CsThS3 (C2/m)
functional: r2SCAN+rVV10
average Bader volume per Cs atom: 37.3 Å^3
average Bader volume per Th atom: 20.8 Å^3
average Bader volume per S atom: 31.7 Å^3

CoNiGa3 (P2/m)
functional: r2SCAN
average Bader volume per Co atom: 12.4 Å^3
average Bader volume per Ni atom: 12.8 Å^3
average Bader volume per Ga atom: 14.4 Å^3

Ti8Zn2C3N3 (P-3m1)
functional: r2SCAN
average Bader volume per Ti atom: 8.9 Å^3
average Bader volume per Zn atom: 21.1 Å^3
average Bader volume per C atom: 12.5 Å^3
average Bader volume per N atom: 11.5 Å^3

Li2La2Ge3 (Cmcm)
functional: r2SCAN
average Bader volume per Li atom: 3.6 Å^3
average Bader volume per La atom: 24.3 Å^3
average Bader volume per Ge atom: 32.2 Å^3

Zr2Co2Si (Cmmm)
functional: r2SCAN
average Bader volume per Zr atom: 14.3 Å^3
average Bader volume per Co atom: 15.5 Å^3
average Bader volume per Si atom: 20.4 Å^3

Ba2HfVS6 (Fm-3m)
functional: r2SCAN
average Bader volume per Ba atom: 26.1 Å^3
average Bader volume per Hf atom: 11.8 Å^3
average Bader volume per V atom: 8.9 Å^3
average Bader volume per S atom: 26.2 Å^3

ZnTeF6 (R-3)
functional: r2SCAN
average Bader volume per Zn atom: 8.5 Å^3
average Bader volume per Te atom: 13.1 Å^3
average Bader volume per F atom: 15.5 Å^3

Fe2ScSnO6 (P1)
functional: r2SCAN+U
average Bader volume per Fe atom: 8.8 Å^3
average Bader volume per Sc atom: 8.5 Å^3
average Bader volume per Sn atom: 10.0 Å^3
average Bader volume per O atom: 12.8 Å^3